r²SCAN+rVV10 gives a surface Si atom (bonded to Si and 4 Ti, and to W of the adsorbate; 0.1 Å below the adsorbate-free surface's top heavy atom; one of 2 alike) beside reacted WF6 (split into F4W (on Si and Ti), F (on Si and Ti) and F (on Ti)) on clean (001)-oriented C54 TiSi₂ surface (coverage 0.64 × 10¹⁴ cm⁻²) (remark: the thin slab distorts; the surface is metastable, as it has a lower form; other products may be lower) a bond distance R(Si–Si) of 2.45 Å, a shortest Si–Ti bond length of 2.49 Å, a largest bond length d(Si–Ti) of 2.81 Å and an interatomic distance of the Si-W bond (substrate to adsorbate) of 2.52 Å.
r2SCAN meta-GGA gives a defect pair of a Si self-interstitial and Bi on a lattice site (Siᵢ–Bi_Si) in diamond cubic silicon (Fd3̄m, no. 227) (defect charge -1, Cs point symmetry) (remark: further local modes may be missing) a length of the defect's shortest silicon–silicon bond in a supercell of 64 sites with one k-point of 2.252 Å and a net spin magnetic moment of 0 Bohr magnetons.
r²SCAN+rVV10 predicts that a surface Si atom (bonded to Si and 2 Ge, and to O of the adsorbate; 0.1 Å below the adsorbate-free surface's top heavy atom) beside reacted CF3COOH (turned into C2H2F3O2 (with H from the slab, on Si)) on Si0.5Ge0.5(100)-(2×1), with one H on each dimer atom (coverage 0.82 per nm²) (remark: one random arrangement of the alloy; other products may be lower) has a bond distance R(Si–Si) of 2.36 Å, a shortest Si–Ge bond length of 2.40 Å, a largest bond length d(Si–Ge) of 2.44 Å and an interatomic distance of the Si-O bond (substrate to adsorbate) of 1.68 Å.